According to r²SCAN, O interstitial near the amorphous Al$_{2}$O$_{3}$/amorphous InGaZnO$_{4}$ interface (2.3 Å into the amorphous Al2O3 from interface 1, bonded to 1 Al + 1 In + 1 O at charge +1, bonded to 2 Al + 1 In at charge -2) (remark: one site in one model; a metastable level in HSE06; the glass itself may hold the carrier; includes a wider rearrangement of the stack; the defect moves or rebonds away from this site; not converged with the cell's size; the same calculation in HSE06 missed its lab check) has a thermodynamic charge-state transition energy (0/-1) measured from the valence band top of amorphous InGaZnO$_{4}$ of 0.67 eV and a thermodynamic charge-state transition energy (-1/-2) measured from the valence band top of amorphous InGaZnO$_{4}$ of 0.77 eV.

At the HSE06 level, near-interface oxygen vacancy in a-SiO$_{2}$/a-InGaZnO$_{4}$ (0.8 Å into the amorphous InGaZnO4 from interface 1) (remark: one site in one model; one charge is only metastable; the glass itself may hold the carrier; a lower structure may be missing; this method missed its lab check) shows a thermodynamic charge-state transition energy (+2/0) measured from the valence band top of amorphous InGaZnO$_{4}$ of 3.19 eV.